Calculated properties

With DFT (r2SCAN), we obtain for Sc22RbC17 [P-1] a shear modulus of 58 GPa and a Young's modulus of 148 GPa. With DFT (r2SCAN), we obtain for the Re2NiO6 (100) surface [P4_2/mnm] (slab: large) a ΔE_H* (r2SCAN) of -0.55 eV. With DFT (r2SCAN), we obtain for the Pt8Ti (411) surface [I4/mmm] a workfunction of 5.3 eV. Calculations on the FeV7B8 (102) surface [Pmm2] with DFT (r2SCAN) yield a surface energy of 3.6 J/m^2. Calculations on the (001) surface of Sr12PdSn5O24 [P-1] with DFT (r2SCAN) yield an IP of 4.1 eV. Calculations on a neutral germanium vacancy in chromium germanium carbide [Pmmn] with DFT (r2SCAN) yield a vacancy-induced change in total magnetic moment of 0.61 μB. With DFT (r2SCAN), we obtain for SnTaRu2 [I4/mmm] an average volume per atom of 16 Å³ per atom. With r2SCAN+rVV10, we obtain for leiteite (zinc metaarsenite) a compression modulus of 40 GPa. Calculations on B5C2N5 [Cm] with DFT (r2SCAN) yield an E_form of -1.1 eV per atom. Calculations on the (111) surface of Sc5Pt2In4 [Pbam] with DFT (r2SCAN) yield a workfunction of 3.6 eV. Calculations on tin telluride [Cmcm] with rev-vdW-DF2 yield an E_form of -0.3 eV per atom. In the lab, SnTe (NaCl structure (B1), Fm-3m) shows a formation enthalpy of -61.2 kJ/mol (298 K). Calculations on Zn6TaMg [Fm-3m] with DFT (r2SCAN) yield an E_form of -0.1 eV per atom.